Q: What does rVV10 give for GaSnTe [C2/m]?
A: The a-axis lattice constant is 7.595 Å, the unit-cell parameter b is 4.398 Å, the lattice parameter c is 12.38 Å, the ρ is 5.184 g/cm3, the avg. NN distance rNN is 2.718 Å and the average distance between Ga and its 4 nearest neighbours is 2.767 Å.

Task: estimate the DFT-r2SCAN result for vanadium on the Y site (site 1 of 2) in C-type Y2O3 (site fraction 1/16).
Answer: a-axis lattice constant 10.54 Å, average nearest-neighbor distance at the 6-coordinate dopant site 2.106 Å and atomic volume change ΔΩ/Ω0 -2.087 %

Q: What does r2SCAN+D3(BJ) give for Te on the Se site (Te_Se) in TaMoS3Se [R3m] (site fraction 1/4)?
A: The a-axis lattice constant is 3.295 Å, the lattice parameter c is 37.11 Å, the average nearest-neighbor distance at the 3-coordinate dopant site is 2.705 Å and the atomic volume change ΔΩ/Ω0 is 1.539 %.

Task: estimate the DFT-r2SCAN result for Ca2LaFeO6 [R-3] (remark: not the ground state).
Answer: a-axis lattice constant 5.829 Å and lattice parameter c 13.45 Å

Q: What does DFT-r2SCAN give for Ba2OFAt [C2/m]?
A: The a-axis lattice constant is 14.35 Å, the unit-cell parameter b is 4.396 Å and the lattice parameter c is 10.84 Å.

Q: What does DFT-r2SCAN give for Sc4GeBiTe2 [P2/m]?
A: The a-axis lattice constant is 7.168 Å, the unit-cell parameter b is 4.106 Å, the lattice parameter c is 7.171 Å, the ρ is 5.971 g/cm3, the avg. NN distance rNN is 2.833 Å and the conventional-cell β is 109.2 °.

Q: What does DFT-r2SCAN give for Ga on the Si site (Ga_Si) in Ba3Ge2Si2 [Immm] (site fraction 1/10)?
A: The a-axis lattice constant is 4.199 Å, the unit-cell parameter b is 5.098 Å, the lattice parameter c is 19.33 Å, the average nearest-neighbor distance at the 3-coordinate dopant site is 2.497 Å and the atomic volume change ΔΩ/Ω0 is 0.575 %.

Task: estimate the DFT-PBEsol result for a (110)-oriented film of Sr4Mg3Zn2 (thickness t ≈ 8 Å (ordered-cell indices)).
Answer: a-axis lattice constant 7.962 Å, unit-cell parameter b 8.928 Å, avg. NN distance rNN 2.998 Å and out-of-plane distance between the outermost atoms 7.700 Å